Calculated properties

ordered Zr0.5Ti0.5SiO4 (P1, triclinic) / PBE (remark: doubtful: it includes the strain energy of another functional's geometry) / energy of mixing from TiSiO4 and ZrSiO4 in the C2 structure 3.780 meV/atom